Calculated properties

The etch step (*Ge)GeF3 + HF(g) + NH3(g) → *GeH + GeF4(g) + NH3(g) (HF breaking the last Ge-Ge back bond, with NH3 as the proton's relay; once the site has reacted with 2 HF) on hydrogen-terminated germanium (111) with one Ge-H bond per top-layer atom (in-plane cell area of 1.25 nm²) was studied in r2SCAN+rVV10 (remark: its k-points omit Γ, so the gap may be too wide; may include the relief of strain in an etched pit), where its highest occupied level of the slab (after the step, with any gaseous product gone, relative to vacuum) equals -4.70 eV and its lowest unoccupied level of the slab (after the step, with any gaseous product gone, relative to vacuum) equals -3.14 eV.
Within r2SCAN+rVV10, the reaction O-Ta(NMe2)4* + H2S → O-Ta(NMe2)3(SH)* + HNMe2 (co-reactant's ligand exchange; following O-H* + Ta(NMe2)5 → O-Ta(NMe2)4* + HNMe2; the grafted Ta is bonded to one O of the surface) on α-cristobalite SiO2(101) with 4.9 single silanols per nm² (1.63 nm² cell) is found to have a highest occupied level of the slab (after the step, with any gaseous product gone, relative to vacuum) of -5.44 eV, a lowest unoccupied level of the slab (after the step, with any gaseous product gone, relative to vacuum) of -1.71 eV and a change in the cell's outward dipole (after the step, with any gaseous product gone, from the surface before the step) of 0.29 e Å.
The reaction N-SiMe(NMe2)2* + NH3 → N-SiMe(NH2)(NMe2)* + HNMe2 (co-reactant's ligand exchange; following N-H* + SiMe(NMe2)3 → N-SiMe(NMe2)2* + HNMe2; the grafted Si is bonded to one NH of the surface) on β-Si3N4(0001) with respective NH2 and NH surface densities of 6.0 and 6.0 nm⁻² (simulation cell of area 1.50 nm²) was studied in r2SCAN+rVV10, where its highest occupied level of the slab (before the step, relative to vacuum) equals -4.43 eV, its lowest unoccupied level of the slab (before the step, relative to vacuum) equals -0.63 eV and its change in the cell's outward dipole (at the transition state, from the surface before the step) equals 0.02 e Å.